a 4-atom Cu cluster on bare tetragonal W2N(001), of the β-Mo2N type (lowest form found, unreacted with the surface) was studied in r2SCAN+rVV10 (remark: this method missed its lab check; the program warned about an electronic state; the slab's magnetism may be an artefact; the surface is metastable, as it has a lower form), where its island binding energy per atom with respect to well-separated adatoms (> 0 if bound) equals 0.05 eV, its dissociation energy for loss of one atom as an isolated adatom equals 0.24 eV, its per-atom energy with the bulk metal as zero equals 0.19 eV, its energy released per atom on forming the adsorbed cluster from free gas-phase atoms (positive if exothermic) equals 3.95 eV and its E_frag (2 + 2 atoms, fragments adsorbed) equals 1.31 eV.

the reaction [PdCl(H2O)3]⁺ + Cl⁻ ⇌ [PdCl2(H2O)2] + H2O in aqueous solution was studied in DLPNO-CCSD(T)/CBS//B3LYP-D4 plus ωB97M-V/SMD solvation with no outer waters (remark: the same calculation in ωB97M-V/SMD missed its lab check; the method's mean absolute error on like measurements is 9.5 log units), where its binding constant expressed as log10 K at 25 °C equals 15.4.